Compound & Space group & Theory & Result & experimental value \\
\hline
TaNb2Te5 & #12 & r²SCAN+rVV10 & average volume per atom 26.7 Å³/atom & - \\
NiAs-type MnSe & - & DFT-r2SCAN & density 5.63 g/cc; E_hull (compound itself excluded from the hull) 14 meV/atom; cohesive energy E_c 3.80 eV per atom & MnSe (Fm-3m): cohesive energy 680 kJ/mol, or 3.52 eV per atom (heats of formation); MnSe (α, NaCl type, Fm-3m): density 5.456 g/cm³ (X-ray lattice constant) \\
Zn3Fe4S9 & #1 & DFT-r2SCAN & density 3.50 g/cc; E_hull (compound itself excluded from the hull) 56 meV/atom; cohesive energy E_c 3.76 eV per atom & - \\
Pa2SbTe & P63/mmc & r²SCAN+rVV10 & maximum on-site magnetic moment 1.04 Bohr magnetons; saturation magnetic polarisation J_s 0.00 T; magnitude of the spin polarisation P at the Fermi energy 0.00 %; energetic preference for ferromagnetism over the lowest-lying alternative ordering -13.9 meV per magnetic atom & - \\
SrAgAuGe & #38 & DFT-r2SCAN & density 8.22 g/cc; E_hull (compound itself excluded from the hull) 52 meV/atom; cohesive energy E_c 3.50 eV per atom; electronic DOS g(E_F) 0.42 per eV per atom & - \\
Tl2NiGeO5 & #10 & r²SCAN+U & density 8.40 g/cc; E_hull (compound itself excluded from the hull) 329 meV/atom; electronic DOS g(E_F) 0.21 per eV per atom & - \\
Sc2Ge2NF13 & P-1 & DFT-HSE06 & calculated energy gap 3.25 eV & - \\
Cu2CoSbO5 & Cm & r²SCAN+U+rVV10 & enthalpy of formation -1.15 eV per atom & - \\